t-ZrO2 (100) slab in vacuum (P42/nmc, 12 cation layers), indexed on a 3.6 × 3.6 × 5.2 Å cell, bare by r2SCAN+rVV10 (remark: not checked against measurements; the k-mesh can miss a band edge) → ionisation energy (mean of both faces) 5.92 eV, electron affinity (mean of both faces) 1.94 eV, calculated band gap (counting any surface states) 3.97 eV